Simulation summary

trigonal ZrVSe2Te2 in P3m1 by rVV10 => net magnetic moment 0.20 μB/atom
monoclinic In3Al2SbSe6 in C2/m by PET-MAD-S 1.6 (machine-learned potential) => bulk modulus 49 GPa
rhombohedral V2GaC in R-3m by RPA@r2SCAN => formation energy -0.48 eV/atom
tetragonal CoMoCu in P4/nmm, using the TiMoCu cell parameters by DFT-PBEsol => calculated band gap 0.00 eV
hexagonal Sc3PdGa3Ge2 in P-62m by DFT (r2SCAN) => volume 17.4 Å³/atom
rhombohedral ScInAl2N4 in R-3m by PET-OMAD-S (machine-learned potential) (remark: without LO-TO splitting) => highest zone-center phonon frequency 712 cm-1
Mo3Ni in Cmmm by EAM (force field) (remark: doubtful: it relaxed to a cell whose proportions differ from the given one's by over 8%) => shear modulus (Hill average) 91.28 GPa, Young's modulus (Hill average) 237.3 GPa, Poisson's ratio (Hill average) 0.300, longitudinal speed of sound in a polycrystal 5.745 km/s, transverse speed of sound in a polycrystal 3.071 km/s, elastic Debye temperature 415.4 K
rhombohedral LiYS2 in R3m by DFT (LDA) => hole mass (harmonic mean over directions) 0.603 m_e
monoclinic AgInZrSe3 in P21/m by DFT-PBEsol => elastic Debye temperature 207.1 K
NO2 in P-1 by HSE06+D3 => lattice constant b 4.033 Å, density 1.886 g/cm³, mean distance to the nearest neighbour 1.189 Å, shortest distance from O to its first shell of neighbours 1.188 Å, longest distance from O to its first shell of neighbours 1.189 Å; vs lab value: NO2 (solid, Im-3): density 1.979 g/cm³ (78 K)
tetragonal Ti2Cu5Pd in I4/mmm by hybrid DFT (HSE06) => calculated band gap 0.00 eV
orthorhombic Ba4In3Ga3Si2 in Imm2 by hybrid DFT (HSE06) => formation energy -0.46 eV/atom
cubic MgZrRu4 in F-43m by DFT (r2SCAN) => density of states within about 0.2 eV of the Fermi level 1.070 states/eV per atom
tetragonal CdIn2Se4 in I422 by DFT-PBEsol => calculated band gap 0.00 eV; vs lab value: CdIn2Se4 (α, P-42m): band gap 1.55 eV (indirect, photoconductivity)
hexagonal Mg3BN3, +1% biaxial strain parallel to (11-20), zero out-of-plane strain by hybrid DFT (HSE06) => calculated band gap 2.58 eV
cubic TiRh2In in Fm-3m, using the MgRh2In cell parameters by hybrid DFT (HSE06) => lowest optical phonon at the zone centre (negative if imaginary) 142.5 cm⁻¹